Simulation summary

Q: What does ωB97X-D3(BJ) give for gaseous NiCl2(SMe2) (name: dichloro(dimethyl sulfide)nickel)?
A: The ZPVE is 2.199 eV.

Task: estimate the transition-state theory on r2SCAN+rVV10 result for the reaction [C4H9S]* + HfCp2Cl2 → Cl* + [C4H9S]Hf(C5H5)2Cl (HfCp2Cl2 = dichlorobis(cyclopentadienyl)hafnium) at a full inhibitor layer of butanethiol (bound by BuSH → C4H9S* + ½ H2; 6.1 per nm²) on Cu(111) (clean surface) (1.48 nm² cell, gas at 10 Pa) (remark: not checked against measurements; a structure isn't fully relaxed; an inhibitor lifts off the surface, over an unknown barrier; from a constrained structure, not a true saddle; its electronic state is in doubt; the final products' energy is unknown; with estimated vibrations).
Answer: log10 of net reaction events per site per second at 150 °C, disregarding competing reactions -34.1, log10 of net reaction events per site per second at 250 °C, disregarding competing reactions -27.9 and log10 of net reaction events per site per second at 350 °C, disregarding competing reactions -23.6

Q: What does r2SCAN+rVV10 give for the reaction Nb-O + H2O → Nb-OH + H-O of one molecule with one Nb-O bond in amorphous phase of Nb2O5 (at one 2 Å bond picked as typical, with the attacked Nb bonded to 6 O, and the leaving O to 2 Nb at an angle of 163° to the bond, in the product) (remark: a learned potential made the glass; other bonds change too; the attacked bond doesn't fully break)?
A: The Bader charge on the attacked Nb atom is 2.86 e, the Bader charge on the leaving O atom is -1.26 e, the Bader effective charge of the O atom originating from the molecule is -1.29 e and the Bader charge of the transferred hydrogen is 0.62 e.

Q: What does ωB97M-V/C-PCM//B3LYP-D4 give for the aqueous-phase reaction in which H2O2 oxidizes the Si-H bond of a Si(GeH3)(OH)2-H cluster used to model SiGe (3 further explicit waters, etchant at 1 mol/L, multistep oxidation) (remark: this method missed its lab check; in ωB97M-V/SMD it lies below a neighboring minimum, so is no barrier from that side)?
A: The relative Gibbs energy of TS1 (Si-O bond forming and H transfer, 25 °C, separated reactants taken as zero) is 69.8 kJ/mol.

Task: estimate the ωB97M-V//ωB97X-D3(BJ) result for gaseous FeO⁻ (quartet, anion of: iron monoxide) (remark: spin-contaminated).
Answer: E(sextet) − E(quartet) 0.24 eV

Task: estimate the PBEsol on HSE06 geometries result for fluorine incorporated on the oxygen sublattice (FO) in m-zirconia (charge 0, spin 1/2, on the O site with 3 Zr at a mean 2.09 Å, about C1 symmetry, nucleus: Zr with 7 O at 2.07 to 2.29 Å, 3.32 Å from the atom with the most spin) (remark: not checked against measurements).
Answer: quadrupolar coupling constant of ⁹¹Zr -20.8 MHz

Task: estimate the RPBE result for Ti segregant at the N-terminated Cu(111)/WC-type TaN(0001) coincidence interface (one solute atom per 0.66 nm², matched at 4:3 surface cells, rotated by 30°, TaN strained by -0.6% and -0.6%) (remark: not checked against measurements; an idealized interface, with no sites tried inside the TaN; the two sides sheared, so it depends on the coverage).
Answer: impurity segregation energy from substitutional solution in bulk copper, energetically most favourable site (negative if bound) -3.06 eV

Task: estimate the HSE06-D3(BJ)//r2SCAN+rVV10 with a ωB97M-V cluster correction result for the etch step (*O)3Si(CH3) + H2O(g) → (*O)3Si(OH) + CH4(g) (H2O replacing CH3) on amorphous SiO2 surface bearing 4.1 Si-CH3 groups per square nanometer (at the Si that starts bonded to O at 1.62, O at 1.64, O at 1.67 and C at 1.85 Å, whose 1.85 Å bond breaks, 1.45 nm² cell) (remark: r2SCAN+rVV10 missed its lab check on barriers; may include the release of crowding strain; one patch of a glass that a learned potential made; one site of one small amorphous model).
Answer: reaction barrier measured from the adsorbed initial state 2.24 eV, relative TS energy (separated reactants = 0) 1.89 eV and energy barrier for the back reaction from the adsorbed product complex 3.31 eV